DFT results

r2SCAN+rVV10 on rev-vdW-DF2 geometries predicts that an ordered monolayer of the thiol C11H25NS (R-SH → RS* + H*, R = 11-aminoundecyl, H* on a surface anion) on clean AlN(10-10) surface (3.24 × 10¹⁴ molecules/cm², 1 per cell) (remark: this kind of calculation missed its lab check; such changes were mostly too negative) has a coating-induced work function change Δφ from the vacuum level shift under flat-band conditions of -1.81 eV.

B3LYP-D4/C-PCM predicts that the first transition state in the aqueous oxidation of the Si-H bond of Si(OH)-H on an edge of a ten-atom cage cut from silicon and capped with H, as on a (100) face (a cluster model of silicon) by H2O2 with HF (3 further explicit waters, etchant at 1 mol/L, its parts already together, multistep oxidation; at this point: Si-O forms and 2 H transfers) has a Si–H distance to the leaving group of 1.493 Å, an imaginary frequency magnitude of 499 cm^-1, a length of the forming Si–O bond of 1.914 Å and an angle between the incoming and leaving groups at the reaction center of 87 degrees.

HSE06 ΔSCF on r2SCAN+rVV10 geometries predicts that a C atom (bonded to H, O and 2 C; one of 4 alike) of intact adsorbed Ti(OiPr)4 on bare MgO(100) (coverage 0.57 per nm²) (remark: its lab check passed, but had no case like this) has a C 1s core-level binding energy (CLBE, from the surface's pre-adsorption vacuum level, aligned to one measured peak) of 290.83 eV.

PBEsol with spin–orbit coupling + Landauer transport predicts that N at the Σ3 (112)[1-10] coherent twin boundary in bcc W (interstitial, 1.36 solute atoms/nm²) (remark: the same calculation in r2SCAN missed its lab check on pure metals' clean boundaries; the functionals differ widely on the added resistance; may not be converged) has a solute-induced increase in specific grain boundary resistance of -0.010 fΩ m², an AR of 1.18 fΩ m², an average electron reflection coefficient of 48.0 % and a conductance per area from the Landauer formula of 0.4063 ×10¹⁵ S/m².

HSE06 ΔSCF on r2SCAN+rVV10 geometries predicts that a surface Hf atom (bonded to 4 F and 4 O; 2.2 Å below the adsorbate-free surface's top heavy atom) beside intact adsorbed MoF6 on fluorinated (-111) surface of monoclinic HfO2 with 18.3 F atoms per nm² (coverage = 0.76/nm2) (remark: its lab check passed, but had no case like this; the surface is metastable, as it has a lower form; a bond of the surface opens; less sure for a transition metal in a compound) has a Hf 4f7/2 BE shift from the substrate signal of 1.04 eV.

rev-vdW-DF2 gives Co(iPr-amd)2 adsorbed on Si-terminated CoSi2(111) precovered with 2.0 N(CH3)2 per nm² (1.49 nm² cell, iPr-amd: N,N'-diisopropylacetamidinate) (remark: this method missed its lab check on clean surfaces; it binds differently on the clean surface) a shift in adsorption energy vs. the clean surface (positive if weaker) of 1.27 eV.

r²SCAN gives a Zn atom (bonded to 4 O; 2.72 Å from the defect) at interstitial H (charge +1; as a hydroxyl; nearest metals Zn at 2.3 Å, Zn at 2.3 Å, Zn at 2.6 Å, Zn at 2.6 Å and Zn at 2.7 Å) in amorphous indium-zinc oxide (1:5 In:Zn) (remark: such values missed their lab check; a learned potential made the glass) a ⁶⁷Zn quadrupolar coupling constant C_Q of 19.0 MHz and a quadrupolar asymmetry of 0.03.

ωB97M-V//ωB97X-D3(BJ) predicts that the gas-phase dissociation La(NEtMe)2(OH)⁻ → La(NEtMe)2⁻ + OH (remark: not checked against measurements) has a dissociation energy (T = 0 K) of 4.99 eV.